Crystal	Theory	Nearest-neighbour distance to Ru at the saddle point for the most facile hop [Å]	z_TS − z_top(clean) for the lowest-barrier hop [Å]	Bader charge at the transition state for the most favourable hop [e]	Absolute Hirshfeld spin moment of the adatom at the saddle point of the easiest hop [μ_B]
a single Pt adatom on Ru(10-10)	GGA-PBEsol	2.39	1.55	-0.40	0.00
a single Ga adatom on bare RuAl(110)	rev-vdW-DF2	2.36	2.36	0.33	0.00